Computed values

With DFT (r2SCAN), we obtain for Ta<sub>3</sub>Cu (Cmmm) a ΔE<sub>f</sub> of 0.07 eV atom⁻¹.
With r2SCAN+U shifted to the HSE06 gap, we obtain for ZnCrF5 (C2/c) a photon energy at which the direct absorption coefficient reaches 1 μm⁻¹ of 5.35 eV, a calculated absorption onset energy minus bandgap of 0.60 eV, a photon energy at which the direct absorption coefficient reaches 10 μm⁻¹ of 7.40 eV, a 589 nm absorption coefficient due to k-conserving transitions of 0.00 per μm and an ideal solar cell efficiency for a 0.5 μm thick absorber with direct absorption only of 0.0 %.
With DFT (r2SCAN), we obtain for clinohedrite (CaZnSiO<sub>4</sub>·H<sub>2</sub>O) an elastic stiffness constant C<sub>44</sub> of 52.6 GPa, an elastic stiffness constant C<sub>55</sub> of 38.0 GPa, an elastic stiffness constant C<sub>66</sub> of 57.5 GPa, an elastic stiffness constant C<sub>15</sub> of 4.0 GPa, an elastic stiffness constant C<sub>25</sub> of 1.0 GPa and an elastic stiffness constant C<sub>35</sub> of -8.2 GPa.
With DFT (r2SCAN), we obtain for LaFeN<sub>3</sub> (P-1) an elastic stiffness constant C<sub>24</sub> of -10.3 GPa, an elastic stiffness constant C<sub>25</sub> of 6.9 GPa, an elastic stiffness constant C<sub>26</sub> of -32.1 GPa, an elastic stiffness constant C<sub>34</sub> of -5.0 GPa, an elastic stiffness constant C<sub>35</sub> of -16.8 GPa and an elastic stiffness constant C<sub>36</sub> of -5.3 GPa.
With DFT (r2SCAN), we obtain for Fe<sub>15</sub>GaAl<sub>4</sub> (P4/mmm) a magnetisation μ<sub>0M</sub> of 1.74 T and a spin polarization at the Fermi level of -46 %.
With r2SCAN+rVV10, we obtain for C13H11FeNO (P-1) a cell volume per atom of 9.2 Å3/atom.
Calculations on OsBr<sub>3</sub>Cl (Cc) with r2SCAN+rVV10 yield a m<sub>e</sub>* of 8.40 m0.
Calculations on ScHfSi4 (Amm2) with DFT (r2SCAN) yield a shortest Si–Si bond length of 2.37 Å, a shortest Hf–Si distance of 2.71 Å and a shortest Sc–Si distance of 2.71 Å.
Calculations on Y<sub>2</sub>Rh<sub>3</sub>IrP<sub>4</sub> (P-4m2) with DFT (r2SCAN) yield an interband imaginary permittivity ε″ at 0.5 eV of 42, an interband imaginary permittivity ε″ at 0.75 eV of 26, an interband imaginary permittivity ε″ at 1 eV of 17, an interband imaginary permittivity ε″ at 1.25 eV of 18, an interband imaginary permittivity ε″ at 1.5 eV of 19 and an interband imaginary permittivity ε″ at 2 eV of 16.
With DFT (r2SCAN), we obtain for Na4Mn3US8 (R-3m, no. 166) a magnitude of the Mn spin magnetic moment with spin-orbit coupling of 4.19 μ_B and a magnitude of the U spin magnetic moment with spin-orbit coupling of 0.88 μ_B.
With r2SCAN+U, we obtain for V<sub>2</sub>O<sub>3</sub>F<sub>3</sub> (P1) an electron DOS effective mass of 5.5 m0, a 300 K effective density of conduction-band states N<sub>C</sub> of 3.2e+20 cm^-3, a ΔE to next CB (same spin) of 0.36 eV, a hole density-of-states effective mass of 18 m0, an effective density of states for holes at T = 300 K of 1.9e+21 cm^-3 and an energy offset ΔE to the next same-spin valence band of 0.12 eV.
With DFT (r2SCAN), we obtain for Ca<sub>3</sub>AuGa<sub>2</sub> (Cmmm) a shortest Ca–Au distance of 3.09 Å and a shortest Ca–Ga distance of 3.12 Å.
Calculations on TlEuMo2O8 (P4/nnc, no. 126) with r2SCAN shifted to the HSE06 gap yield a long-wavelength index of refraction of 2.03, a high-frequency dielectric constant ε<sub>∞</sub> of 4.14, a refractive index at a wavelength of 589 nm of 2.10, a long-wavelength Δn of 0.012, a birefringence Δn at 589 nm of 0.003 and an Abbe coefficient of 17.
Calculations on NaAuIn2 (Cmcm) with DFT (r2SCAN) yield a R at λ = 450 nm of 60 %, a R at λ = 550 nm of 61 %, a R at λ = 633 nm of 63 % and a R at λ = 650 nm of 64 %.
With DFT (r2SCAN), we obtain for Pd<sub>3</sub>Au (Imm2) an ω<sub>p</sub> of 5.18 eV, a √⟨v_F²⟩ of 4.02 ×10⁵ m/s, a figure of merit ρ<sub>0λ</sub> of 9.01 ×10⁻¹⁶ Ω m², a minimum plasma frequency of 4.69 eV, an ω<sub>p</sub>,max of 5.69 eV and a ρλ along the most favorable axis of 7.40 ×10⁻¹⁶ Ω m².
Calculations on Ca<sub>3</sub>Mg<sub>4</sub>Zn<sub>4</sub> (Immm) with DFT (r2SCAN) yield an elastic stiffness constant C<sub>44</sub> of 12.0 GPa, an elastic stiffness constant C<sub>55</sub> of 22.4 GPa and an elastic stiffness constant C<sub>66</sub> of 36.7 GPa.
Calculations on Ni<sub>3</sub>Si (Pm-3m) with DFT (r2SCAN) yield a bulk modulus B<sub>0</sub> of 241 GPa.
Calculations on EuAgSb (P63/mmc) with r2SCAN+rVV10 yield a shortest Ag–Sb distance of 2.74 Å and a shortest Eu–Ag distance of 3.41 Å.
Calculations on Ba8PtAs2 (C2/m) with DFT (r2SCAN) yield a calculated bandgap of 0.00 eV.
With r2SCAN+rVV10 shifted to the HSE06 gap, we obtain for SrYAuTe<sub>3</sub> (P2<sub>1</sub>/m) a long-wavelength index of refraction of 2.97, a high-frequency dielectric constant ε<sub>∞</sub> of 8.84, a refractive index at a wavelength of 589 nm of 3.44, a long-wavelength Δn of 0.096, a birefringence Δn at 589 nm of 0.213 and a photon energy at which the direct absorption coefficient reaches 1 μm⁻¹ of 1.10 eV.
With DFT (r2SCAN), we obtain for glaserite-type K<sub>3</sub>ErV<sub>2</sub>O<sub>8</sub> (P-3m1) an electron DOS effective mass of 2.8 m0, a 300 K effective density of conduction-band states N<sub>C</sub> of 1.2e+20 cm^-3, an energy offset of the second conduction band from the first of 0.00 eV, a hole effective mass of 3.3 m0, a hole density-of-states effective mass of 9.4 m0 and an effective density of states for holes at T = 300 K of 7.2e+20 cm^-3.
Calculations on CaPt<sub>6</sub>Ga<sub>12</sub> (R-3m) with DFT (r2SCAN) yield an avg. Bader vol. (Ca) of 15.7 Å^3, an avg. Bader vol. (Pt) of 22.2 Å^3 and an avg. Bader vol. (Ga) of 14.6 Å^3.
With DFT (r2SCAN), we obtain for Sc<sub>3</sub>Ni<sub>2</sub>Si<sub>4</sub> (C2/m) a mean imaginary part of the interband dielectric function from 800 to 2500 nm of 28.
Calculations on Y<sub>5</sub>BS<sub>4</sub> (I4/m) with DFT (r2SCAN) yield an ω<sub>p</sub> of 4.13 eV, a √⟨v_F²⟩ of 7.11 ×10⁵ m/s, a figure of merit ρ<sub>0λ</sub> of 20.7 ×10⁻¹⁶ Ω m², a minimum plasma frequency of 3.92 eV, an ω<sub>p</sub>,max of 4.52 eV and a ρλ along the most favorable axis of 17.5 ×10⁻¹⁶ Ω m².